First-principles data

r2SCAN gives Hf6Al2CN [C2/m, No. 12] a mean density of states in a window of roughly ±0.2 eV centred on E_F of 0.465 states/eV per atom.
PBEsol gives a (10-10) film of CrGeTe2 (about 11 Å thick (on the ordered crystal's own axes), with Se for the outermost Te) (remark: doubtful: the cell may not be fully relaxed) a mean density of states in a window of roughly ±0.2 eV centred on E_F of 0.362 states/eV per atom, a spin polarisation of the electronic states near the Fermi level of 82.24 % and a highest spin moment of any atom of 3.560 μB.
revPBE gives AuIn(110) surface [P4/mmm, No. 123] (d_slab = 8.0 Å) a mean density of states in a window of roughly ±0.2 eV centred on E_F of 0.319 states/eV per atom.
LDA predicts that TiWCN(11-20) surface [P3m1, No. 156] (d_slab = 5.7 Å) has a mean density of states in a window of roughly ±0.2 eV centred on E_F of 0.676 states/eV per atom.
PBEsol gives MgFeO2(11-20) surface [R-3m, No. 166] (d_slab = 5.9 Å) (remark: doubtful) a mean density of states in a window of roughly ±0.2 eV centred on E_F of 0.170 states/eV per atom and a spin polarisation of the electronic states near the Fermi level of -92.98 %.
PBEsol gives CrRuCuIn [P4mm, No. 99] (remark: not the ground state) a mean density of states in a window of roughly ±0.2 eV centred on E_F of 1.110 states/eV per atom, a Fermi velocity averaged over the Fermi surface of 2.173 10⁵ m/s, a spin polarisation of the electronic states near the Fermi level of 48.73 % and a highest spin moment of any atom of 2.950 μB.
LDA predicts that TiPdSi2(010) surface [P21/m, No. 11] (d_slab = 3.5 Å) has a mean density of states in a window of roughly ±0.2 eV centred on E_F of 0.778 states/eV per atom.
rev-vdW-DF2 gives a sheet of TiMoTe4 [C2/m] (1 layer) a mean density of states in a window of roughly ±0.2 eV centred on E_F of 0.662 states/eV per atom.
PBEsol gives MnFe2Co(11-20) surface [P3m1, No. 156] (d_slab = 3.7 Å) (remark: doubtful: the cells may differ in a second way, such as a distortion that only some of them made, so their differences needn't come from the stated change) a mean density of states in a window of roughly ±0.2 eV centred on E_F of 2.309 states/eV per atom.
LDA gives a (111) film of Ag3In (about 10 Å thick, with Cd for the outermost Ag) a mean density of states in a window of roughly ±0.2 eV centred on E_F of 0.266 states/eV per atom.
PBE gives L12 PdNi3(111) surface [Pm-3m, No. 221] (d_slab = 4.2 Å) a mean density of states in a window of roughly ±0.2 eV centred on E_F of 1.834 states/eV per atom, a spin polarisation of the electronic states near the Fermi level of -81.01 % and a highest spin moment of any atom of 0.764 μB.
r2SCAN predicts that RuFe2Ni(110) surface [P4/mmm, No. 123] (d_slab = 4.2 Å) (remark: doubtful: the cells may differ in a second way, such as a distortion that only some of them made, so their differences needn't come from the stated change) has a mean density of states in a window of roughly ±0.2 eV centred on E_F of 0.807 states/eV per atom, a spin polarisation of the electronic states near the Fermi level of 3.29 % and a highest spin moment of any atom of 3.168 μB.
PBE predicts that a sheet of MnFeSe2 [P-4m2] (2 layers) has a mean density of states in a window of roughly ±0.2 eV centred on E_F of 0.881 states/eV per atom, a spin polarisation of the electronic states near the Fermi level of 9.54 % and a highest spin moment of any atom of 1.843 μB.
revPBE gives a (001) film of FeB (about 8 Å thick, with Mn for the outermost Fe) a mean density of states in a window of roughly ±0.2 eV centred on E_F of 0.602 states/eV per atom, a spin polarisation of the electronic states near the Fermi level of -41.55 % and a highest spin moment of any atom of 2.608 μB.
PW91+SOC predicts that the (110) surface of Au [Im-3m] (11.5 Å film) has a mean density of states in a window of roughly ±0.2 eV centred on E_F of 0.315 states/eV per atom.
LDA gives NaCl-type ThS a mean density of states in a window of roughly ±0.2 eV centred on E_F of 0.648 states/eV per atom.
PBEsol predicts that VCoSi(100) surface [Pnma, No. 62] (d_slab = 11.8 Å) has a mean density of states in a window of roughly ±0.2 eV centred on E_F of 0.742 states/eV per atom.
PBE predicts that RhGe(001) surface [Pnma, No. 62] (d_slab = 16.1 Å) has a mean density of states in a window of roughly ±0.2 eV centred on E_F of 0.422 states/eV per atom.
WC gives Ni2GeSi(010) surface [Pmn21, No. 31] (d_slab = 10.7 Å) a mean density of states in a window of roughly ±0.2 eV centred on E_F of 0.451 states/eV per atom.
PBE gives Li2PtSb(110) surface [F-43m, No. 216] (d_slab = 6.7 Å) a mean density of states in a window of roughly ±0.2 eV centred on E_F of 0.561 states/eV per atom.
vdW-DF-cx predicts that a two-dimensional crystal of 1T-PtSe2 [P-3m1, No. 164] (3 ML) (remark: doubtful) has a mean density of states in a window of roughly ±0.2 eV centred on E_F of 0.182 states/eV per atom.
WC gives TaCu(11-20) surface [R-3m, No. 166] (d_slab = 5.5 Å) (remark: doubtful) a mean density of states in a window of roughly ±0.2 eV centred on E_F of 0.890 states/eV per atom.
PBE gives the (010) surface of PdS2 [Pbca] (11.2 Å film) (remark: doubtful) a mean density of states in a window of roughly ±0.2 eV centred on E_F of 0.212 states/eV per atom.
r2SCAN predicts that fcc Cu(111) surface (d_slab = 10.3 Å) has a mean density of states in a window of roughly ±0.2 eV centred on E_F of 0.302 states/eV per atom.